First-principles data

Sr2FeNiO6 (Fm-3m) was studied in LDA (remark: doubtful), where its near-EF spin polarization equals -26.77 %.

A neutral vacancy on the Fe sublattice (VFe) in Fe2Mg (Fd-3m) (cell size N_atoms = 24) was studied in PBEsol, where its density of states N(E) averaged over approximately EF ± 0.4 eV equals 1.007 states/eV per atom, its near-EF spin polarization equals -22.83 % and its highest spin moment of any atom equals 1.850 μB.

Within r2SCAN, As substituting for O (AsO) in double perovskite NbCoSr2O6 (Fm-3m) (1 out of 24) is found to have a ΔE_sub of 7.69 eV.

P substituting for As (PAs) in lautite (CuAsS) (Pnma) (1 out of 16) was studied in BLYP, where its density of states N(E) averaged over approximately EF ± 0.4 eV equals 0.069 states/eV per atom.